DFT results

With PBEsol, we obtain for the (110) face of Ti3WCo2 intermetallic (space group P4/mmm) (8.6 Å film) a D(E) averaged from about 0.2 eV below to about 0.2 eV above E_F of 1.061 states/eV per atom.
With r2SCAN, we obtain for the (100) face of yttrium ruthenium fluoride (Y2RuF2) (space group I4/mmm) (5.2 Å film) a workfunction of 3.07 eV.
With LDA, we obtain for the (010) face of scandium cobalt silicide (Sc3Co2Si4) (space group C2/m) (7.8 Å film) a calculated electronic band gap of 0.00 eV.
With HSE06, we obtain for K2 S2 Sc2 Se1 Te1 (space group Cm) (remark: doubtful: it includes the strain energy of another functional's geometry) a mixing energy relative to KScTeS and KScSeS in the C2/m structure of 6.860 meV per atom.
Calculations on C3 S2 Ti6 (space group C2/m) with MACE-MPA-0 (machine-learned potential) yield a volume per atom of 13.1 Å³ per atom.
Calculations on a neutral As vacancy (site 3 of 3) in Ga7AlN5As3 (space group Cm) (32-atom cell, from the pure elements) with PBEsol (remark: doubtful: it relaxed to a cell whose proportions differ from the given one's by over 8%) yield a formation enthalpy of -0.78 eV.
Calculations on the (100) face of calcium cobalt silicide (CaCo2Si2) (space group I4/mmm) (5.8 Å film) with PET-OMat-S (machine-learned potential) yield a surface energy of 1.71 J m⁻².
Calculations on the (001) face of strontium lead fluoride (SrPb2F6) (space group Immm) (18.6 Å film) with rev-vdW-DF2 yield an electron affinity (EA) of 2.19 eV.
With HSE06, we obtain for a neutral Cu-on-Al antisite in ScCu9Al2 (space group C2/m) (36-atom cell) a D(E) averaged from about 0.4 eV below to about 0.4 eV above E_F of 0.367 states/eV per atom.
With r2SCAN, we obtain for the (11-20) face of Co3PdNi2 intermetallic (space group P-6m2) (7.6 Å film) a workfunction of 4.39 eV.
With r2SCAN, we obtain for the (110) face of Ta4WMo5 intermetallic (space group P4/mmm) (9.0 Å film) a workfunction of 4.59 eV.
Calculations on Cl4 Cr1 I2 V1 (space group C2/m) with optPBE-vdW (remark: not the ground state) yield an enthalpy of formation of -1.17 eV per atom.
With LDA, we obtain for Cd1 Hg1 Se1 Te1 (11-20) (space group R3m) (6.7 Å film) an E_vac − E_VBM of 5.46 eV.
Calculations on As4 Be2 Si1 Sn1 (space group I-4) with PBEsol yield a Hill shear modulus of 48.89 GPa, a Young's modulus (Voigt–Reuss–Hill average) of 120.1 GPa, a C11 of 121.6 GPa and a C12 of 51.13 GPa.
Calculations on magnesium ruthenium germanide (MgRu2Ge2) (space group I4/mmm) with WC yield a D(E) averaged from about 0.2 eV below to about 0.2 eV above E_F of 0.252 states/eV per atom.
With HSE06, we obtain for a (100) film of PtZn3 (about 8 Å thick, with Co for the outermost Pt) a calculated electronic band gap of 0.00 eV.
With HSE06, we obtain for the point defect Se_I in a sheet of calcium iodide (CaI2) (1 in 24) a lattice parameter a of 4.543 Å, a distance between the outermost atomic planes of 3.525 Å, a mean distance between the dopant and its 3 nearest neighbours of 2.918 Å and a per-atom area change ΔA/A_0 of 0.302 %.
Calculations on tantalum niobium vanadium nitride (Ta3NbV2N3) (space group P1) with MACE-MPA-0 (machine-learned potential) yield a transverse acoustic velocity v_T in polycrystalline form of 2.956 km s⁻¹ and a θ_D from the mean sound velocity of 423.2 K.
Calculations on the (111) surface of L12 Pt3Sn (space group Pm-3m) (11.6 Å film) with r2SCAN yield a workfunction of 5.24 eV.
With r2SCAN, we obtain for copper mercury oxide (Cu2HgO4) (space group I4_1/a) a lattice parameter a of 5.762 Å and a c-axis length of 9.349 Å.
With MACE-MPA-0+D3(BJ) (machine-learned potential), we obtain for Sc1 Se3 Si1 (space group R-3) a B_0 of 35 GPa.
With PBEsol0, we obtain for a neutral Al-on-In antisite in Sc5In2AlN8 (space group C222) (48-atom cell) a calculated largest eigenvalue gap in the neighborhood of the Fermi level of 2.785 eV and a calculated HOMO-LUMO gap of 2.785 eV.
Calculations on the (100) face of LaAg2Al2 intermetallic (space group I4/mmm) (6.7 Å film) with r2SCAN yield a workfunction of 3.66 eV.
With r2SCAN, we obtain for the point defect V_As⁰ (site 1 of 4) in As1 In2 P1 (space group P3m1) (48-atom cell, from the pure elements) (remark: doubtful) a formation enthalpy of 2.85 eV.
With r2SCAN, we obtain for the (11-20) surface of BaPdO3 (space group P63mc) (5.7 Å film) a surface energy of 0.78 J m⁻².
Calculations on V3PtS7Te (space group R3m) with r2SCAN yield a magnetic moment of 0.27 μB/atom.
Calculations on Zn4AlIn3N4O4 (space group P1) with PBEsol yield a hole eff. mass (directional harmonic avg.) of 0.403 m0, an optical transition energy (median) of 5.310 eV and a mixing energy relative to ZnAlNO and ZnInNO in the Pca21 structure of 13.45 meV per atom.
Calculations on the point defect P_Se in As1 Cu3 Se4 (space group P-43m) (6.25% P) with r2SCAN+D4 yield a D(E) averaged from about 0.4 eV below to about 0.4 eV above E_F of 0.433 states/eV per atom.
With PBEsol, we obtain for the (010) surface of CsRb4F5 (space group C2/m) (6.0 Å film) a calculated electronic band gap of 4.10 eV.
Calculations on a two-dimensional structure of S1 Se3 Sn1 Ta1 with HISS (remark: doubtful) yield a workfunction of 5.35 eV.
With HSE06, we obtain for TiSi2C3 (space group Cm) a calculated largest eigenvalue gap in the neighborhood of the Fermi level of 2.385 eV and a calculated HOMO-LUMO gap of 2.385 eV.
Calculations on the (10-10) face of Sc3CoAl3Sn2 intermetallic (space group P-62m) (6.0 Å film) with PBEsol yield a surface energy of 1.20 J m⁻².